DFT results

Calculations on Cu2InAlSe4 [I-4] with HSE06 hybrid DFT yield a calculated smallest direct gap of 1.48 eV and a calculated electronic band gap Eg with SOC included of 1.40 eV.

With HSE06 hybrid DFT, we obtain for Nd2Si2O7 [P21/c] (remark: 4f levels left out) a calculated smallest direct gap of 6.37 eV.